Calculated properties

Formula  Case  Theory  Remark  Result
aqueous cleavage of the Si-O bond of Si(NH2)2(OH)-OSiH3 (a cluster model of silicon oxynitride) by HO2⁻ (keeping its O-O bond)  extra explicit waters: 3, etchant: 1 M, mechanism: associative  ωB97M-V/C-PCM//B3LYP-D4  this method missed its lab check; probably overstates the barrier, as another protonated group would leave first  largest free energy barrier at 25 °C measured from the reactants or any preceding on- or off-pathway minimum 56.0 kJ mol⁻¹; log10 of the per-bond transition state theory rate in s⁻¹ at 25 °C in 1 M etchant 3.0
Si-N bond breaking by H2O (HF-assisted, aqueous, Si3N4 cluster model Si(NHSiH₃)₃-NH₂)  with 3 extra explicit water molecules and 1 M etchant, via an associative route other than the lowest route identified  ωB97M-V/C-PCM//B3LYP-D4  this method missed its lab check; ωB97M-V's Si-N barriers are far below those from measured etch rates  effective activation Gibbs energy at 25 °C (maximum rise above the lowest preceding minimum, reactants included) 52.2 kJ mol⁻¹
the aqueous oxidation of the Si-H bond of SiH3-H by H2O2 with HCl  3 further explicit waters, etchant at 1 mol/L, its parts already together, one-step oxidation  r²SCAN-D4/SMD//B3LYP-D4  this method missed its lab check; another saddle is lower in this method  effective activation Gibbs energy at 25 °C (maximum rise above the lowest preceding minimum, reactants included) 108.2 kJ mol⁻¹; log10 k (Eyring, per bond, k in s⁻¹, 25 °C, 1 M preassociated etchant) -6.2
F⁻-induced cleavage of the Ge–O bond in a Ge(OH)₃-OSiH₃ cluster representing the oxide of SiGe in water  extra explicit waters: 4, etchant: 1 M, mechanism: associative  ωB97M-V/C-PCM//B3LYP-D4  this method missed its lab check  effective activation Gibbs energy at 25 °C (maximum rise above the lowest preceding minimum, reactants included) 54.7 kJ mol⁻¹; log10 of the per-bond transition state theory rate in s⁻¹ at 25 °C in 1 M etchant 3.2
the aqueous cleavage of the Si-C bond of Si(OH)3-CH2Si(OH)3 (a cluster model of SiC or SiCO) by F⁻  3 further explicit waters, etchant at 1 mol/L, associative path  PBE0-D3(BJ)/SMD//B3LYP-D4  this method missed its lab check  effective activation Gibbs energy at 25 °C (maximum rise above the lowest preceding minimum, reactants included) 123.7 kJ mol⁻¹; log10 of the per-bond transition state theory rate in s⁻¹ at 25 °C in 1 M etchant -8.9
Si-H bond of Si(SiH₃)(OH)₂-H, a model cluster for silicon, oxidized by aqueous H₂O₂ in the presence of HCl  3 additional explicit waters, 1 M preassociated etchant, alternative (not the lowest) path, one-step oxidation  DLPNO-CCSD(T)/CBS//B3LYP-D4 plus ωB97M-V/SMD solvation  this method missed its lab check  effective activation Gibbs energy at 25 °C (maximum rise above the lowest preceding minimum, reactants included) 110.3 kJ mol⁻¹
the aqueous cleavage of the Si-F bond of Si(OH)3-F by OH⁻  no further explicit waters, etchant at 1 mol/L, associative path  ωB97M-V/SMD//B3LYP-D4  this method missed its lab check; with so few waters the barrier may be far off  effective activation Gibbs energy at 25 °C (maximum rise above the lowest preceding minimum, reactants included) 56.5 kJ mol⁻¹; log10 of the per-bond transition state theory rate in s⁻¹ at 25 °C in 1 M etchant 2.9
the aqueous cleavage of the Ge-N bond of GeF3-NH2 (a cluster model of the oxidised surface of a nitride of Ge) by HCl  3 further explicit waters, etchant at 1 mol/L, its parts already together, an alternative to the lowest path found, associative path  PBE0-D3(BJ)/SMD//B3LYP-D4  this method missed its lab check  effective activation Gibbs energy at 25 °C (maximum rise above the lowest preceding minimum, reactants included) 84.1 kJ mol⁻¹
Si nitride Si-N scission by HF (Si(OH)₃-NH₂ cluster, aqueous phase)  extra explicit waters: 6, etchant: 1 M, mechanism: associative  PBE0-D3(BJ)/SMD//B3LYP-D4  this method missed its lab check; ωB97M-V's Si-N barriers are far below those from measured etch rates  effective activation Gibbs energy at 25 °C (maximum rise above the lowest preceding minimum, reactants included) 36.1 kJ mol⁻¹; log10 of the per-bond transition state theory rate in s⁻¹ at 25 °C in 1 M etchant 6.5
reaction of H₃PO₄ with Si(OH)₃–OSi(OH)₃ (model compound for SiO₂) that cleaves the Si–O linkage in aqueous solution  1 additional explicit water molecule(s), 1 M etchant, competing associative route other than the lowest path found  r²SCAN-D4/SMD//B3LYP-D4  this method missed its lab check  effective activation Gibbs energy at 25 °C (maximum rise above the lowest preceding minimum, reactants included) 78.1 kJ mol⁻¹
the aqueous cleavage of the Si-N bond of Si(CH2SiH3)(OH)2-NHSiH3 (a cluster model of SiCN) by H3PO4 with H3O⁺  3 further explicit waters, etchant at 1 mol/L, its parts already together, associative path  PBE0-D3(BJ)/SMD//B3LYP-D4  this method missed its lab check; ωB97M-V's Si-N barriers are far below those from measured etch rates  effective activation Gibbs energy at 25 °C (maximum rise above the lowest preceding minimum, reactants included) 39.7 kJ mol⁻¹; log10 k (Eyring, per bond, k in s⁻¹, 25 °C, 1 M preassociated etchant) 5.8
Si-O scission by HF with H₃PO₄ (aqueous, SiO₂ modeled as the cluster Si(OH)F₂-OSi(OH)₃)  3 extra explicit H2O, [preassociated etchant] = 1 M, associative alternative to the lowest-energy path found  ωB97M-V/SMD//B3LYP-D4  this method missed its lab check  effective activation Gibbs energy at 25 °C (maximum rise above the lowest preceding minimum, reactants included) 39.7 kJ mol⁻¹
hydrolysis of the Si–O bond of Si(CH₃)₂F-OSiH₃ (a low-k organosilicate cluster model) in aqueous solution  3 additional explicit water molecules, pure water, associative mechanism  DLPNO-CCSD(T)/CBS//B3LYP-D4 plus ωB97M-V/SMD solvation  this method missed its lab check  effective activation Gibbs energy at 25 °C (maximum rise above the lowest preceding minimum, reactants included) 105.1 kJ mol⁻¹; common logarithm of the transition-state theory (TST) rate per bond per second in pure water at 25 °C -5.6
aqueous cleavage of the Ga-O bond of Ga(OH)2(H2O)-OZn(OH)(H2O)2 (a cluster model of an oxide of In, Ga, Zn or Sn, such as IGZO or ITO) by water  hydrolytic cleavage in neat water with 3 additional explicit waters  PBE0-D3(BJ)/SMD//B3LYP-D4  this method missed its lab check; the metal has fewer neighbors than in many solids, so may react far more easily than its film; the metal may hold too few waters; ωB97M-V's barriers on metals are below measured ones; forms with a further bridge, which can be much lower, were left out  effective activation Gibbs energy at 25 °C (maximum rise above the lowest preceding minimum, reactants included) 48.8 kJ mol⁻¹; common logarithm of the transition-state theory (TST) rate per bond per second in pure water at 25 °C 4.2
neutral Ge–Si bond hydrolysis in Ge(SiH₃)(OH)₂–SiH₃ (SiGe cluster model) in water  competing direct path, no adduct formed, not the lowest path found, 2 extra explicit waters, pure water  PBE0-D3(BJ)/SMD//B3LYP-D4  this method missed its lab check; ωB97M-V's barriers for Ge and SiGe are far above those from measured etch rates  effective activation Gibbs energy at 25 °C (maximum rise above the lowest preceding minimum, reactants included) 156.7 kJ mol⁻¹
aqueous oxidation of the Si-Si bond of Si(OH)3-SiH2BH3⁻ (a cluster model of boron-doped silicon) by H2O2  explicit solvation by 3 extra H2O, etchant conc. 1 M, nonconcerted oxidation, alternate mechanism to the lowest found  LC-ωPBE-D3(BJ)/SMD//B3LYP-D4  this method missed its lab check  effective activation Gibbs energy at 25 °C (maximum rise above the lowest preceding minimum, reactants included) 142.8 kJ mol⁻¹